DFT results

We ran PBEsol on MoW₃Se₄Te₄ (Pm) (remark: doubtful) and found that its electron band mass is 0.69 m0.
We ran PBE on AlCuNCl (P3m1) and found that its electron band mass is 0.39 m0.
We ran WC on sinoite (disilicon dinitride oxide) and found that its electron band mass is 0.47 m0.
We ran PBE on SnRb₂Br₂I₄ (Imm2) and found that its electron band mass is 0.26 m0.
When Mg2HfGeO6 (Cm) is calculated with PBEsol, the electron band mass is 0.41 m0.
When Bi4Se3SI4 (Pm) is calculated with AM05 (remark: doubtful: it relaxed to a cell whose proportions differ from the given one's by over 8%), the electron band mass is 0.44 m0.
When a sheet of SiSSe is calculated with LDA, the electron band mass is 0.23 m0.
When HfZrW2N4O4 (Cm) is calculated with PBEsol (remark: doubtful: the differences between the cells may be largely numerical noise or rounding), the electron band mass is 0.62 m0.